formula, space group, case, method, remark, result
Rh2PdAuNi4Ge4, I4mm, -, MACE-MPA-0 (machine-learned potential), -, bulk modulus B 163 GPa
BeZnS2, P3m1, -, MACE-MPA-0 (machine-learned potential), -, bulk modulus B 79 GPa
LaAg5, F-43m, -, MACE-MPA-0 (machine-learned potential), -, volume 21 Å³ per atom
RbCdCl3, P63/mmc, under biaxial strain of -0.75% in the (10-10) plane, r2SCAN, -, strain energy per atom 0.387 meV/atom; average in-plane stress (σ_xx + σ_yy)/2 (tensile > 0) -0.288 GPa
ZnAgVO4, I-4, -, PBEsol, -, frequency of the lowest Γ-point optical mode (negative values denote imaginary frequencies) 37.98 cm^-1; average high-frequency dielectric constant 4.443; isotropically averaged refractive index n(λ → ∞) 2.108; optical anisotropy Δn (n_e − n_o) -0.232
SnPb3CGe3, P3m1, -, HISS+SOC, -, computed E_g 0.0 eV
VPtGa, P-62m, -, PBEsol, -, frequency of the lowest Γ-point optical mode (negative values denote imaginary frequencies) 65.35 cm^-1
CaPbF6, Fm-3m, at 8 GPa, BLYP, -, volume 19 Å³ per atom
SrLiBi, P63/mmc, -, MACE-MPA-0+D3(BJ) (machine-learned potential), -, bulk modulus B 35 GPa
ZnHgSe2, Cm, -1% uniaxial strain along [001], r2SCAN, -, computed E_g 0.4 eV
Pd2CuAl, Fmmm, -, HSE06, -, computed E_g 0.0 eV
NbVRe2, Fm-3m, -, PBEsol, -, room-temperature resistivity 12 uOhm cm
MoAlC, P4/nmm, -, PET-MAD-S 1.6 (machine-learned potential), without LO-TO splitting, top zone-centre optical mode 590 cm^-1
TiSO, P21212, -, HISS, -, computed lowest direct bandgap 1.672 eV
Pt4S7Te, R3m, -, M11-L, -, harmonic mean of the directional hole effective masses 1.229 mₑ
ZrAgCu, I4mm, -, PBEsol, -, orientationally averaged ρλ figure of merit 22.85 10⁻¹⁶ Ω m²; product of resistivity and electron mean free path in the ab plane 17.53 10⁻¹⁶ Ω m²; c-axis resistivity–mean free path product 58.25 10⁻¹⁶ Ω m²; ν (Hill average) 0.410
Mg5ZnTe6, P-31m, uniaxially strained by -2% along [0001], PBEsol, -, volume 25 Å³ per atom
AgTaSe3, Cmcm, -, r2SCAN, -, density of states within about 0.2 eV of the Fermi energy 0.041 states/eV per atom
Mo6GeSi, Pm-3, -, r2SCAN, -, room-temperature resistivity 14 uOhm cm
Mg2AuCu3, R-3m, -, HSE06, -, computed E_g 0.0 eV
FeNi2Te4, C2/m, under biaxial strain of +1% in the (001) plane, r2SCAN, -, largest Fe–ligand distance in the first coordination shell 2.827 Å; ε_zz (z normal to the (001) plane) -0.678 %
Rb3TaTeSePo2, Cm, -, HSE06, doubtful: it includes the strain energy of another functional's geometry, "energy of mixing ΔE_mix (reference states: Rb3TaSe2Po2 and Rb3TaTe2Po2, both in space group Fmm2) -2.396 meV/atom"
MgSnPbAs2, Cm, -, HSE06, -, computed E_g 0.0 eV
MgGe2S2Se, Immm, -, PBEsol, without LO-TO splitting, top zone-centre optical mode 241 cm^-1